{"compound": "HfRhIn", "space_group": "P-62m", "method": "r²SCAN", "C33 [GPa]": 195}
{"compound": "orthorhombic cobalt sulfide CoS₂", "space_group": "Pnnm", "method": "r²SCAN", "C55 [GPa]": 23.3}